At the MACE-MPA-0 (machine-learned potential) level, AgLa2LiO2Se2 [P-4m2, no. 115] shows a volume per atom of 19.6 Å3/atom.

According to HSE06, the Ba_Rb defect in Br6Rb2Zr [I4/m, no. 87] (1 out of 8) has a calculated largest gap near EF of 3.455 eV, a calculated energy gap between occupied and unoccupied states of 0.210 eV, a net magnetic moment of the simulation cell (spin only) of 1 Bohr magnetons and a maximum local spin moment of 0.158 Bohr magnetons.

According to MACE-MPA-0 (machine-learned potential), In5P4Sb [I-4m2] has a C44 of 32.27 GPa, an isotropic Poisson ratio (VRH) of 0.324 and an empirical-model Hv of 3.651 GPa.

According to HSE06, CoFeMn2 [I-4m2, no. 119] has a net magnetic moment μ of 2.93 μB per atom.

According to LAK, the Cl_Te defect in FeHf6Te2 [P31m, no. 157] (1 out of 6) has an electronic DOS in a window of about ±0.4 eV centered on the Fermi energy of 0.652 states/eV per atom.

At the LDA level, the neutral Si_Ge defect (site 4 of 4) in ordered Sn0.25Si0.25Ge0.5 [P3m1, no. 156] (32-atom supercell, elemental reference states) shows a defect formation enthalpy ΔHf of 0.08 eV.

According to LAK, the Sb_Se defect in ordered Mg0.5Zn0.5Se0.5Te0.5 [R3m, no. 160] (1 out of 7) has a calculated largest gap near EF of 1.572 eV and a calculated energy gap between occupied and unoccupied states of 0.714 eV.

According to HSE06, the neutral Pt_i defect in ordered IrPt3Ge0.5Si3.5 [Pm, no. 6] (32 atoms/cell) has an electronic DOS in a window of about ±0.4 eV centered on the Fermi energy of 0.150 states/eV per atom.